First-principles data

1. tetragonal Nb8NiPt3 (space group I4mm): r²SCAN cell volume per atom 17 Å3/atom
2. CoPt3Ni4 (space group P4/mmm), Fe substituting for Pt (site 1 of 2), 16.7% Fe: r²SCAN electronic DOS in a window of about ±0.4 eV centered on the Fermi energy 0.981 states/eV per atom, spin polarisation in the vicinity of the Fermi level -60.66 %, total magnetization of the cell 14.37 μB, maximum local spin moment 3.253 μB
3. HgZnS2 (space group Pna21), (010) surface, 15.9 Å film: HSE06 γ_surf 0.3 J/m^2
4. tetragonal Ba2SrMg (space group P4mm), neutral Ba monovacancy (13-fold site), calculated in a cell of 32 atoms: GGA-PBEsol electronic DOS in a window of about ±0.4 eV centered on the Fermi energy 1.384 states/eV per atom
5. RbScHgBr6 (space group P312), (11-20) surface, 10.6 Å film: r²SCAN computed Eg^dir 2.462 eV
6. orthorhombic TiV2Ir(110) slab (space group Ama2), d_slab = 5.9 Å: r²SCAN γ_surf 3.1 J/m^2
7. MgZn3S4 (space group Cm), Ga substituting for Zn (site 1 of 3), 1 in 12: GGA-PBEsol substitution energy E_sub 1.5 eV
8. V6IrNi (space group Pm-3), Co substituting for Ni, 1 in 4: r²SCAN cell parameter a 4.699 angstrom, average bond length at the dopant site (12 nearest neighbors) 2.607 angstrom, atomic volume change ΔΩ/Ω0 -0.116 %
9. CsAuF6 (space group R-3): GGA-PBEsol cell volume per atom 18 Å3/atom
10. tetragonal Y4N3(100) slab (space group I4/mmm), d_slab = 12.2 Å: r²SCAN γ_surf 1.0 J/m^2
11. monoclinic InSbSe (space group Pm), two-dimensional structure, 4-layer stack: HISS (remark: doubtful) E_vac − E_CBM 3.5 eV
12. tetragonal RbK2H2F(110) slab (space group I4/mmm), d_slab = 5.6 Å: HSE06 distance between the top and bottom atomic planes of the slab 2.944 angstrom, minimum distance between any two atoms 2.762 angstrom